Calculated properties

Compound; Symmetry; Method; Reflectivity for light of wavelength 450 nm [%]; Reflectivity for light of wavelength 550 nm [%]; Reflectivity for light of wavelength 633 nm [%]; Reflectivity for light of wavelength 650 nm [%]
YScW2C3; Cm; r²SCAN; 36; 44; 48; 49
Nb14InSn; Cmmm; r²SCAN; 53; 58; 65; 65
Mg4HfPd5; P4/mmm; r²SCAN; 47; 59; 66; 67
Ti3Pt2In3; P-62m; r²SCAN; 49; 56; 58; 58
Cu2MgAlS4; I-42m; r²SCAN; 14; 10; 12; 13
Sc2CuSb4; P-4m2; r²SCAN; 54; 52; 53; 54
Sr2CaMg2; P4/mbm; r²SCAN; 67; 79; 82; 83
La2CoInBi; P4/mmm; r²SCAN+rVV10; 52; 52; 54; 54
NbMn2; Fd-3m; r²SCAN; 54; 57; 59; 60
ScPd2Ge3; I4/mmm; r²SCAN; 56; 61; 63; 64
SrScAu2; Fm-3m; r²SCAN; 43; 48; 53; 54
Ca3Mg2Zn2; C2/m; r²SCAN; 70; 77; 80; 80
Ti2AuZn; P4/mmm; r²SCAN; 49; 47; 48; 49
Hf3NbC2As2; P3m1; r²SCAN; 39; 43; 51; 51
CaIr2; P63/mmc; r²SCAN; 62; 63; 63; 64
ScPdAuZn; F-43m; r²SCAN; 33; 32; 79; 81
La2PtP; R-3m; r²SCAN+rVV10; 50; 39; 36; 36
Hf2AlN; R-3m; r²SCAN; 53; 53; 52; 52
CaMg2In4; I4/mmm; r²SCAN; 71; 70; 69; 68
LaPdAl3; I4mm; r²SCAN; 53; 54; 60; 60
La3YS4; Cmmm; r²SCAN; 25; 33; 65; 69
In4GaBi; Immm; r²SCAN; 82; 81; 81; 81
YVGe3; P63/mmc; r²SCAN; 56; 57; 55; 54
BaPdPtBi2; P21/m; r²SCAN+rVV10; 37; 40; 50; 52
Ca2Ag3; Cmce; r²SCAN; 71; 77; 78; 78
Ti2V2Ga3; Cmmm; r²SCAN; 47; 56; 56; 56
PdCu5Zn2; Pbam; r²SCAN; 58; 70; 75; 76
Y2Ni2Al; Cmmm; r²SCAN; 51; 56; 59; 59
Ta2Nb2Pd; I4/mmm; r²SCAN; 53; 64; 65; 65
Pd4PtCu7; P-3m1; r²SCAN; 58; 65; 70; 70
CaScCu2; P4/mmm; r²SCAN; 38; 50; 53; 52
Ag5In2O6; P-31m; r²SCAN; 22; 20; 19; 19